## CoAg3C6N6 (P-31m), neutral Ag vacancy, 32-atom cell
DFT (r2SCAN) results
total spin moment per cell: 1 Bohr magnetons
largest atomic spin magnetic moment: 0.245 Bohr magnetons